{"formula": "LiHg3", "sg": "No. 194", "case": "r2SCAN structure", "xc": "PBEsol + Boltzmann transport with a constant mean free path", "remark": "the same calculation in r2SCAN missed its lab check", "1/(e·abs(mean RH)) at 295 K [×10²² cm⁻³]": 6.41, "μH(295 K) per nm of mean free path [cm² V⁻¹ s⁻¹]": 0.753}
{"formula": "D022 VNi3", "case": "r2SCAN structure", "xc": "PBEsol + Boltzmann transport with a constant mean free path", "remark": "the same calculation in r2SCAN missed its lab check", "1/(e·abs(mean RH)) at 295 K [×10²² cm⁻³]": 14.9, "μH(295 K) per nm of mean free path [cm² V⁻¹ s⁻¹]": 0.358}
{"formula": "Lu3Ni2Ge3", "sg": "No. 63", "case": "r2SCAN structure, axes a < b < c", "xc": "r2SCAN with spin–orbit coupling + Boltzmann transport with a constant mean free path", "remark": "the same calculation in r2SCAN missed its lab check; so anisotropic that a polycrystal's value can lie far from the mean", "1/(e·abs(mean RH)) at 295 K [×10²² cm⁻³]": 1.22, "μH(295 K) per nm of mean free path [cm² V⁻¹ s⁻¹]": 1.74}
{"formula": "Cu3Au-type HfIr3", "case": "r2SCAN structure", "xc": "r2SCAN with spin–orbit coupling + Boltzmann transport with a constant mean free path", "remark": "the same calculation in r2SCAN missed its lab check", "1/(e·abs(mean RH)) at 295 K [×10²² cm⁻³]": 3.69, "μH(295 K) per nm of mean free path [cm² V⁻¹ s⁻¹]": 1.88}
{"formula": "YB4", "sg": "P4/mbm", "case": "r2SCAN structure", "xc": "HSE06 + Boltzmann transport with a constant mean free path", "remark": "the same calculation in r2SCAN missed its lab check; so anisotropic that a polycrystal's value can lie far from the mean", "1/(e·abs(mean RH)) at 295 K [×10²² cm⁻³]": 0.981, "μH(295 K) per nm of mean free path [cm² V⁻¹ s⁻¹]": 1.99}
{"formula": "SrZn2Ge2", "sg": "I4/mmm", "case": "r2SCAN structure", "xc": "LAK + Boltzmann transport with a constant mean free path", "remark": "the same calculation in r2SCAN missed its lab check", "1/(e·abs(mean RH)) at 295 K [×10²² cm⁻³]": 2.14, "μH(295 K) per nm of mean free path [cm² V⁻¹ s⁻¹]": 0.901}
{"formula": "Y3Ru", "sg": "No. 62", "case": "r2SCAN structure, axes c < a < b", "xc": "LAK + Boltzmann transport with a constant mean free path", "remark": "the same calculation in r2SCAN missed its lab check", "1/(e·abs(mean RH)) at 295 K [×10²² cm⁻³]": 4.48, "μH(295 K) per nm of mean free path [cm² V⁻¹ s⁻¹]": 0.383}
{"formula": "Rh5Ga2As", "sg": "No. 55", "case": "r2SCAN structure, axes c < a < b", "xc": "r2SCAN with spin–orbit coupling + Boltzmann transport with a constant mean free path", "remark": "the same calculation in r2SCAN missed its lab check", "1/(e·abs(mean RH)) at 295 K [×10²² cm⁻³]": 7.96, "μH(295 K) per nm of mean free path [cm² V⁻¹ s⁻¹]": 0.422}
{"formula": "MgZn2-type HfAl2", "case": "r2SCAN structure", "xc": "HSE06 + Boltzmann transport with a constant mean free path", "remark": "the same calculation in r2SCAN missed its lab check", "1/(e·abs(mean RH)) at 295 K [×10²² cm⁻³]": 0.562, "μH(295 K) per nm of mean free path [cm² V⁻¹ s⁻¹]": 2.73}
{"formula": "Ba4Bi3", "sg": "No. 220", "case": "r2SCAN structure", "xc": "r2SCAN + Boltzmann transport with a constant mean free path", "remark": "this method missed its lab check; without dispersion, so weakly bound layers or chains may lie too far apart", "1/(e·abs(mean RH)) at 295 K [×10²² cm⁻³]": 0.426, "μH(295 K) per nm of mean free path [cm² V⁻¹ s⁻¹]": 3.27}
{"formula": "zirconium tin carbide MAX phase", "case": "r2SCAN structure", "xc": "r2SCAN with spin–orbit coupling + Boltzmann transport with a constant mean free path", "remark": "the same calculation in r2SCAN missed its lab check", "1/(e·abs(mean RH)) at 295 K [×10²² cm⁻³]": 3.08, "μH(295 K) per nm of mean free path [cm² V⁻¹ s⁻¹]": 1.36}
{"formula": "Y2Al3Si2", "sg": "No. 12", "case": "r2SCAN structure, axes b < c < a", "xc": "PBEsol + Boltzmann transport with a constant mean free path", "remark": "the same calculation in r2SCAN missed its lab check", "1/(e·abs(mean RH)) at 295 K [×10²² cm⁻³]": 1.27, "μH(295 K) per nm of mean free path [cm² V⁻¹ s⁻¹]": 2.50}
{"formula": "Mo3Se4", "sg": "R-3", "case": "r2SCAN structure", "xc": "r2SCAN + Boltzmann transport with a constant mean free path", "remark": "this method missed its lab check; the bands' parts of the mean Hall coefficient nearly cancel, so unequal scattering could change even its sign", "1/(e·abs(mean RH)) at 295 K [×10²² cm⁻³]": 0.472, "μH(295 K) per nm of mean free path [cm² V⁻¹ s⁻¹]": 1.80}
{"formula": "Heusler ScPt2In", "case": "r2SCAN structure", "xc": "PBEsol + Boltzmann transport with a constant mean free path", "remark": "the same calculation in r2SCAN missed its lab check; the lattice has imaginary phonons at 295 K in one or more functionals", "1/(e·abs(mean RH)) at 295 K [×10²² cm⁻³]": 14.7, "μH(295 K) per nm of mean free path [cm² V⁻¹ s⁻¹]": 0.438}
{"formula": "Lu3SnC", "sg": "No. 221", "case": "r2SCAN structure", "xc": "r2SCAN with spin–orbit coupling + Boltzmann transport with a constant mean free path", "remark": "the same calculation in r2SCAN missed its lab check", "1/(e·abs(mean RH)) at 295 K [×10²² cm⁻³]": 0.970, "μH(295 K) per nm of mean free path [cm² V⁻¹ s⁻¹]": 3.11}
{"formula": "Hf2Ni3Si4", "sg": "No. 64", "case": "r2SCAN structure, axes a < c < b", "xc": "HSE06 + Boltzmann transport with a constant mean free path", "remark": "the same calculation in r2SCAN missed its lab check; so anisotropic that a polycrystal's value can lie far from the mean", "1/(e·abs(mean RH)) at 295 K [×10²² cm⁻³]": 1.56, "μH(295 K) per nm of mean free path [cm² V⁻¹ s⁻¹]": 2.01}
{"formula": "ZrCuSiAs", "sg": "P4/nmm", "case": "r2SCAN structure", "xc": "HSE06 + Boltzmann transport with a constant mean free path", "remark": "the same calculation in r2SCAN missed its lab check; so anisotropic that a polycrystal's value can lie far from the mean", "1/(e·abs(mean RH)) at 295 K [×10²² cm⁻³]": 0.852, "μH(295 K) per nm of mean free path [cm² V⁻¹ s⁻¹]": 2.26}
{"formula": "platinum digermanide", "sg": "No. 58", "case": "r2SCAN structure, axes c < a < b", "xc": "PBEsol + Boltzmann transport with a constant mean free path", "remark": "the same calculation in r2SCAN missed its lab check", "1/(e·abs(mean RH)) at 295 K [×10²² cm⁻³]": 1.12, "μH(295 K) per nm of mean free path [cm² V⁻¹ s⁻¹]": 3.44}
{"formula": "ZrCu", "sg": "No. 11", "case": "r2SCAN structure, axes a < b < c", "xc": "HSE06 + Boltzmann transport with a constant mean free path", "remark": "the same calculation in r2SCAN missed its lab check; the lattice has imaginary phonons at 295 K in one or more functionals; the mean Hall coefficient's sign depends on the scattering that is assumed", "1/(e·abs(mean RH)) at 295 K [×10²² cm⁻³]": 9.58, "μH(295 K) per nm of mean free path [cm² V⁻¹ s⁻¹]": 0.390}
{"formula": "CaPtIn", "sg": "No. 62", "case": "r2SCAN structure, axes b < a < c", "xc": "LAK + Boltzmann transport with a constant mean free path", "remark": "the same calculation in r2SCAN missed its lab check; so anisotropic that a polycrystal's value can lie far from the mean", "1/(e·abs(mean RH)) at 295 K [×10²² cm⁻³]": 7.77, "μH(295 K) per nm of mean free path [cm² V⁻¹ s⁻¹]": 0.475}
{"formula": "NaTl-type LiCd", "sg": "No. 227", "case": "r2SCAN structure", "xc": "LAK + Boltzmann transport with a constant mean free path", "remark": "the same calculation in r2SCAN missed its lab check", "1/(e·abs(mean RH)) at 295 K [×10²² cm⁻³]": 9.20, "μH(295 K) per nm of mean free path [cm² V⁻¹ s⁻¹]": 0.678}
{"formula": "Ca5Au4", "sg": "No. 14", "case": "r2SCAN structure, axes c < a < b", "xc": "r2SCAN + Boltzmann transport with a constant mean free path", "remark": "this method missed its lab check; the bands' parts of the mean Hall coefficient nearly cancel, so unequal scattering could change even its sign", "1/(e·abs(mean RH)) at 295 K [×10²² cm⁻³]": 2.80, "μH(295 K) per nm of mean free path [cm² V⁻¹ s⁻¹]": 0.863}
{"formula": "BaAlGe", "sg": "No. 187", "case": "r2SCAN structure", "xc": "HSE06 + Boltzmann transport with a constant mean free path", "remark": "the same calculation in r2SCAN missed its lab check; the lattice has imaginary phonons at 295 K in one or more functionals; so anisotropic that a polycrystal's value can lie far from the mean", "1/(e·abs(mean RH)) at 295 K [×10²² cm⁻³]": 8.35, "μH(295 K) per nm of mean free path [cm² V⁻¹ s⁻¹]": 0.331}
{"formula": "Pd3Te2", "sg": "No. 63", "case": "r2SCAN structure, axes a < c < b", "xc": "r2SCAN with spin–orbit coupling + Boltzmann transport with a constant mean free path", "remark": "the same calculation in r2SCAN missed its lab check; so anisotropic that a polycrystal's value can lie far from the mean", "1/(e·abs(mean RH)) at 295 K [×10²² cm⁻³]": 4.01, "μH(295 K) per nm of mean free path [cm² V⁻¹ s⁻¹]": 1.13}
{"formula": "orthorhombic tungsten diphosphide", "case": "r2SCAN structure, axes a < c < b", "xc": "HSE06 + Boltzmann transport with a constant mean free path", "remark": "the same calculation in r2SCAN missed its lab check; so anisotropic that a polycrystal's value can lie far from the mean", "1/(e·abs(mean RH)) at 295 K [×10²² cm⁻³]": 0.649, "μH(295 K) per nm of mean free path [cm² V⁻¹ s⁻¹]": 1.89}
{"formula": "YRh3Si2", "sg": "No. 74", "case": "r2SCAN structure, axes c < a < b", "xc": "HSE06 + Boltzmann transport with a constant mean free path", "remark": "the same calculation in r2SCAN missed its lab check; so anisotropic that a polycrystal's value can lie far from the mean", "1/(e·abs(mean RH)) at 295 K [×10²² cm⁻³]": 0.285, "μH(295 K) per nm of mean free path [cm² V⁻¹ s⁻¹]": 5.05}
{"formula": "cobalt diantimonide", "sg": "No. 58", "case": "r2SCAN structure, axes c < a < b", "xc": "r2SCAN with spin–orbit coupling + Boltzmann transport with a constant mean free path", "remark": "the same calculation in r2SCAN missed its lab check; so anisotropic that a polycrystal's value can lie far from the mean", "1/(e·abs(mean RH)) at 295 K [×10²² cm⁻³]": 0.800, "μH(295 K) per nm of mean free path [cm² V⁻¹ s⁻¹]": 2.88}
{"formula": "Mg3Hg", "sg": "No. 194", "case": "r2SCAN structure", "xc": "PBEsol + Boltzmann transport with a constant mean free path", "remark": "the same calculation in r2SCAN missed its lab check", "1/(e·abs(mean RH)) at 295 K [×10²² cm⁻³]": 1.81, "μH(295 K) per nm of mean free path [cm² V⁻¹ s⁻¹]": 2.00}
{"formula": "LiNi2Sn", "sg": "Fm-3m", "case": "r2SCAN structure", "xc": "r2SCAN + Boltzmann transport with a constant mean free path", "remark": "this method missed its lab check; the lattice has imaginary phonons at 295 K in one or more functionals; the bands' parts of the mean Hall coefficient nearly cancel, so unequal scattering could change even its sign", "1/(e·abs(mean RH)) at 295 K [×10²² cm⁻³]": 62.3, "μH(295 K) per nm of mean free path [cm² V⁻¹ s⁻¹]": 0.137}
{"formula": "Sc2Rh5GaB2", "sg": "No. 127", "case": "r2SCAN structure", "xc": "HSE06 + Boltzmann transport with a constant mean free path", "remark": "the same calculation in r2SCAN missed its lab check; so anisotropic that a polycrystal's value can lie far from the mean", "1/(e·abs(mean RH)) at 295 K [×10²² cm⁻³]": 0.495, "μH(295 K) per nm of mean free path [cm² V⁻¹ s⁻¹]": 4.01}
{"formula": "Li2MgIn", "sg": "Fm-3m", "case": "r2SCAN structure", "xc": "PBEsol + Boltzmann transport with a constant mean free path", "remark": "the same calculation in r2SCAN missed its lab check", "1/(e·abs(mean RH)) at 295 K [×10²² cm⁻³]": 6.42, "μH(295 K) per nm of mean free path [cm² V⁻¹ s⁻¹]": 0.855}
{"formula": "Cs5Hg19", "sg": "No. 87", "case": "r2SCAN structure", "xc": "r2SCAN + Boltzmann transport with a constant mean free path", "remark": "this method missed its lab check", "1/(e·abs(mean RH)) at 295 K [×10²² cm⁻³]": 0.233, "μH(295 K) per nm of mean free path [cm² V⁻¹ s⁻¹]": 5.93}